First-principles data

OFR2 gives Pt substituting for Au in TiAu2Al [#225] (on 1 of 16 sublattice sites) (remark: doubtful: it includes the strain energy of another functional's geometry) a ΔE_sub of -1.08 eV. PBEsol gives Bi substituting for Mg (site 2 of 2) in Mg2Zn3SSe4 [#160] (on 1 of 8 sublattice sites) a ΔE_sub of 3.70 eV. PBEsol predicts that Mn substituting for Nb in Nb2V3Al [#194] (on 1 of 12 sublattice sites) has a ΔE_sub of 1.02 eV. MACE-MPA-0 (machine-learned potential) predicts that Au substituting for Ni (site 2 of 3) in Y2Ni4ZnAs3 [#21] (on 1 of 12 sublattice sites) has a ΔE_sub of 0.93 eV. r²SCAN+D3(BJ) predicts that Sn substituting for Hf (site 2 of 3) in Hf3ZrS7Se [#156] (on 1 of 12 sublattice sites) has a ΔE_sub of 4.16 eV. r2SCAN predicts that Co substituting for Cd in stannite-type Cu2CdSiTe4 (on 1 of 4 sublattice sites) has a ΔE_sub of 1.17 eV. r2SCAN gives Sb substituting for P (site 2 of 2) in Mg2Si2P3As [C2] (1 in 12) a ΔE_sub of 1.15 eV. r²SCAN+rVV10 predicts that P substituting for O (site 2 of 3) in Sr2SnO4 (distrontium stannate) [#138] (on 1 of 16 sublattice sites) has a ΔE_sub of 7.64 eV. PBEsol predicts that Rh substituting for Co (site 2 of 2) in LaYCo4 [Pmmm] (1 in 16) has a ΔE_sub of -0.67 eV. rMS-RPBEl gives Pb substituting for Mo in MoPd6Al [#123] (on 1 of 4 sublattice sites) (remark: doubtful: it includes the strain energy of another functional's geometry) a ΔE_sub of -0.76 eV. SCAN+rVV10 gives Sb substituting for Sn (8-fold site) in Sr5Sn3 [#69] (on 1 of 12 sublattice sites) (remark: doubtful: it includes the strain energy of another functional's geometry) a ΔE_sub of -1.02 eV. BEEF-vdW gives Co substituting for Cu (site 1 of 2) in enargite-type Cu3SbS4 (on 1 of 12 sublattice sites) (remark: doubtful: it includes the strain energy of another functional's geometry) a ΔE_sub of 0.20 eV.